Computed values

Formula	Space group	Theory	Theoretical smallest direct band-gap energy E_g,dir [eV]
ZnAgBr₃	No. 21	r2SCAN+rVV10	2.54
GaTlF₆	No. 149	DFT-HSE06	4.86